Simulation summary

Task: estimate the r2SCAN meta-GGA result for trigonal Y2MnNi3 (P-3m1).
Answer: ρ 7.05 g/cm3, energy above the lowest-energy combination of other phases 76 meV atom⁻¹, cohesive energy 4.51 eV atom⁻¹ and D(E_F) 0.65 per eV per atom

Task: estimate the r2SCAN meta-GGA result for orthorhombic Zr2FeNi (Pmma).
Answer: ρ 7.25 g/cm3, energy above the lowest-energy combination of other phases 93 meV atom⁻¹, cohesive energy 5.38 eV atom⁻¹ and D(E_F) 0.76 per eV per atom

Q: What does r2SCAN meta-GGA give for hexagonal molybdenum iron boride (P-6m2)?
A: The ρ is 7.92 g/cm3, the energy above the lowest-energy combination of other phases is 313 meV atom⁻¹, the cohesive energy is 5.80 eV atom⁻¹ and the D(E_F) is 0.43 per eV per atom.
Experimentally, Mo2FeB2 (P4/mbm) has a density of 8.441 g/cm³.

Task: estimate the r²SCAN+rVV10 result for monoclinic LaYSiS5 (P2_1/c).
Answer: ρ 4.08 g/cm3, energy above the lowest-energy combination of other phases 95 meV atom⁻¹ and cohesive energy 5.38 eV atom⁻¹